DFT results

With DFT (PBE), we obtain for KCr₂Cl₅ (P4/mmm) a calculated least direct gap of 0.90 eV.
With r²SCANh, we obtain for wurtzite aluminum nitride (P6₃mc) a calculated least direct gap of 5.67 eV, a density of 3.29 g/cm³ and an energy above competing phases of -1649 meV/atom. As measured, AlN (P63mc) has a band gap of 6.2 eV (wurtzite, 300 K, direct) and a density of 3.26 g/cm³ (wurtzite, 300 K).
With HSE06 hybrid DFT, we obtain for Nb(BO3)(TeO3) (P-1) a calculated least direct gap of 4.46 eV, a density of 4.02 g/cm³ and an energy above competing phases of 47 meV/atom.
With DFT (PBE), we obtain for tin (P6₁22) a calculated least direct gap of 0.61 eV. When Sn (α (gray tin), Fd-3m) is measured, the band gap is 0.0 eV (zero-gap).
With HSE06 hybrid DFT, we obtain for ullmannite-type IrSbSe (P2₁3) a calculated least direct gap of 2.07 eV.
Calculations on cesium tellurium iodide (Fm3̄m) with HSE06 hybrid DFT yield a calculated least direct gap of 2.13 eV.
Calculations on cubic perovskite RbSrCl₃ with r²SCAN0 yield a calculated least direct gap of 7.29 eV, a density of 2.59 g/cm³ and an energy above competing phases of 71 meV/atom.
With DFT (PBE), we obtain for Rb₃W₂Cl₉ (R3m) a calculated least direct gap of 1.22 eV.
Calculations on BiAuSe₂ (P3̄m1) with HSEsol yield a calculated least direct gap of 0.69 eV and a density of 9.76 g/cm³.
Calculations on CsInSnCl₆ (P2₁/c) with HSEsol yield a calculated least direct gap of 4.51 eV, a calculated band gap with spin-orbit coupling of 4.47 eV, a density of 3.53 g/cm³ and an energy above competing phases of 6 meV/atom.
With r²SCAN+U, we obtain for Mn₉O₁₀ (P2) a calculated least direct gap of 0.66 eV.
Calculations on ferroelectric LiTaO3 (R3c) with HSE06 hybrid DFT yield a calculated least direct gap of 5.44 eV, a density of 7.45 g/cm³ and an energy above competing phases of -38 meV/atom. In experiments on it, the smallest direct gap is 4.9 eV (298 K) and the density is 7.45 g/cm³ (3m, single crystal).
Calculations on TlTmSe₂ (R3̄m) with HSE06 hybrid DFT (remark: 4f levels left out) yield a calculated least direct gap of 2.57 eV.
With HSE06 hybrid DFT, we obtain for CaBiCl₂ (R3̄m) a calculated least direct gap of 1.08 eV.
Calculations on Cs₂MgHgF₆ (Fm3̄m) with PBE0 yield a calculated least direct gap of 5.82 eV, a density of 5.96 g/cm³ and an energy above competing phases of 10 meV/atom.
With HSE06 hybrid DFT, we obtain for Na₂CuAlP₂ (P4̄m2) a calculated least direct gap of 1.50 eV.
With r²SCANh, we obtain for Lu3TaO7 (P-1) a calculated least direct gap of 4.81 eV, a density of 9.76 g/cm³ and an energy above competing phases of 6 meV/atom.
With HSE06 hybrid DFT, we obtain for LiHfI₄ (P1̄) a calculated least direct gap of 1.22 eV.
Calculations on sodium phosphide (Fm3̄m) with HSE06 hybrid DFT yield a calculated least direct gap of 1.35 eV, a density of 2.00 g/cm³ and an energy above competing phases of 55 meV/atom. When Na3P (hexagonal, P63/mmc) is measured, the density is 1.74 g/cm³ (calculated density).
With HSE06 hybrid DFT, we obtain for rubidium hexafluoroantimonate (R3̄) a calculated least direct gap of 7.74 eV, a density of 3.76 g/cm³ and an energy above competing phases of -271 meV/atom.
With HSE06 hybrid DFT, we obtain for AcCuNb2O7 (P4/mmm) a calculated least direct gap of 2.48 eV.
With HSE06 hybrid DFT, we obtain for rhombohedral barium titanate a calculated least direct gap of 4.33 eV. In the lab, BaTiO3 (P4mm) shows a smallest direct gap of 3.05 eV (298 K, optical absorption).
Calculations on Bi₂NbBr₂ (I4/mmm) with DFT (PBE) yield a calculated least direct gap of 0.14 eV.
With HSE06 hybrid DFT, we obtain for BiAl(BO3)2 (C2) a calculated least direct gap of 5.94 eV, a density of 4.09 g/cm³ and an energy above competing phases of 2 meV/atom.